First-principles data

## zinc-blende GaSb (space group F-43m, no. 216), Na interstitial defect
HSE06 + a hydrogenic model with r2SCAN's band mass results
remark: an unsure finite-size correction; a lower state may be missing; spin-orbit coupling matters here, and is left out; this method missed its lab check
transition level above valence band (+1/0): 0.88 eV
transition level below conduction band (+1/0): 0.00 eV

## 2H-MoS<sub>2</sub> (space group P6<sub>3</sub>/mmc, no. 194), Ag interstitial defect
DD-RSH-CAM results
remark: a lower state may be missing; a less sure level; may be too deep; less sure for a partly filled d or f shell; this method missed its lab check
transition level above valence band (+1/0): 1.27 eV
transition level below conduction band (+1/0): 0.20 eV

## ordered Ga<sub>0.125</sub>Al<sub>0.875</sub>N (space group Cm, no. 8), Hf-on-Al substitution, atomically ordered alloy, substitution at the 4b Wyckoff site, 4 neighbouring N atoms, average site–N distance 1.89 Å
DD-RSH-CAM results
remark: spin-orbit coupling matters here, and is left out; less sure for a partly filled d or f shell; a lower state may be missing; this method missed its lab check
transition level above valence band (+1/0): 5.34 eV
transition level below conduction band (+1/0): 0.65 eV

## bixbyite In<sub>2</sub>O<sub>3</sub> (space group Ia-3, no. 206), Mo-on-In substitution, 24d site, 6-fold O coordination, mean distance 2.19 Å
DD-RSH-CAM results
remark: a lower state may be missing; less sure for a partly filled d or f shell; the host's gap may be too wide
transition level above valence band (+3/+2): 2.19 eV
transition level below conduction band (+3/+2): 1.48 eV
transition level above valence band (+2/+1): 2.85 eV
transition level below conduction band (+2/+1): 0.82 eV

## substitutional Mn on the Zr site in freestanding 1T-ZrS<sub>2</sub> monolayer
dielectric-dependent range-separated hybrid r2SCAN results
remark: one charge is never the lowest in HSE06 (negative U); such values missed their lab check
transition level above valence band (+2/+1): 0.76 eV
transition level below conduction band (+2/+1): 2.09 eV
transition level relative to the vacuum level (+2/+1): -6.74 eV

## an extra Mo atom in fluorosilicate glass (SiOF) with 7% F, mean over cells' lowest sites
r2SCAN+rVV10 on r2SCAN geometries results
remark: not checked against measurements; the glass is a bond-switching model
transition level above valence band (+3/+2): 0.14 eV
transition level above valence band (+2/+1): 2.21 eV
transition level above valence band (+1/0): 3.79 eV

## a-InGaZnO<sub>4</sub> with interstitial O, at a site where it rests at charge 0 as a peroxide ion, with O bonded to In at 2.24 Å, In at 2.25 Å, In at 2.30 Å, and O bonded to Ga at 2.09 Å, Ga at 2.32 Å
DFT-r2SCAN results
remark: a learned potential made the glass; not checked against measurements, and a related check on crystals missed; one site in one model
transition level above valence band (0/-2): 0.44 eV

## hexagonal La<sub>2</sub>O<sub>3</sub> (space group P-3m1, no. 164), Sc-on-La substitution
DD-RSH-CAM results
remark: less sure for a partly filled d or f shell; r2SCAN misplaces the host's 4f levels; the carriers may be the host's own; a charge may not be stable; the host's gap may be too wide
transition level above valence band (+2/0): 1.78 eV
transition level below conduction band (+2/0): 4.50 eV

## Si2ON2 (space group Cmc21), Cd on Si's site
DD-RSH-CAM results
remark: the host's gap may be too wide
transition level above valence band (+2/0): 1.70 eV
transition level below conduction band (+2/0): 6.41 eV
transition level above valence band (0/-1): 2.33 eV
transition level below conduction band (0/-1): 5.78 eV
transition level above valence band (-1/-2): 3.08 eV
transition level below conduction band (-1/-2): 5.03 eV

## rock-salt MgO, Mn-on-Mg substitution, lowest formation energy configuration for each q
DFT-r2SCAN results
remark: not checked against measurements
transition level above valence band (+2/+1): 1.42 eV
pressure coefficient of the transition level's height above the valence band (+2/+1): 1 meV/GPa
pressure coefficient of the transition level's depth below the conduction band (+2/+1): 60 meV/GPa

## zinc-blende AlP, Ti interstitial defect
r2SCAN with HSE06 band edges results
remark: a lower state may be missing; less sure for a partly filled d or f shell
transition level above valence band (+2/+1): 0.85 eV
transition level below conduction band (+2/+1): 1.43 eV

## substitutional Ge on the S site in freestanding 1T-HfS<sub>2</sub> monolayer
r2SCAN+rVV10 results
remark: a shallow level, mostly set by the cell's size; depends on the cell's size; such values missed their lab check
transition level above valence band (+2/+1): 1.04 eV
transition level below conduction band (+2/+1): 0.58 eV
transition level relative to the vacuum level (+2/+1): -5.67 eV